First-principles data

(101) face of α-cristobalite (SiO<sub>2</sub>) bearing 4.9 single silanols (≡Si–OH) per square nanometre, reaction O-SiH3* + MeOH → O-SiH2(OMe)* + H2 (co-reactant's ligand exchange; following O-H* + SiH3(NiPr2) → O-SiH3* + HNiPr2; the grafted Si is bonded to one O of the surface), 1.63 nm² cell; r2SCAN+rVV10 (remark: not checked against measurements); adsorption energy prior to reaction (negative values indicate binding) -0.81 eV; overall reaction energy ΔE (isolated reactants → isolated products) -1.33 eV; pre-desorption reaction energy E<sub>rxn</sub> (vs. separated reactants) -1.38 eV; energy of desorption of the volatile reaction product 0.06 eV